First-principles data

At the HSE06 + spin-orbit coupling level, an AlGaAs (Al fraction 0.4375)/InAlAs (In fraction 0.1875) heterostructure, (001) orientation, at the in-plane lattice constant of AlP$_{0.75}$Sb$_{0.25}$ shows a CBO (second layer − the first layer) of -0.259 eV, a VBO (first layer − the second layer) of 0.162 eV, a theoretical band gap E$_g$ of the first layer of 1.925 eV and a theoretical band gap E$_g$ of the second layer of 1.829 eV.